Crystal  Symmetry  Theory  Remark  Energy of mixing from Sb2SSeTe and Bi2SSeTe in the C2/m structure [meV/atom]
BiSbSSeTe  C2/m, No. 12  PBE0  doubtful: it includes the strain energy of another functional's geometry  -5.946
BiSb3S2Se2Te2  Cm, No. 8  HSE06+D3(BJ)  doubtful: it includes the strain energy of another functional's geometry  -3.034
Bi3SbS2Se2Te2  Cm, No. 8  PBEsol+D3  doubtful: it includes the strain energy of another functional's geometry  -1.353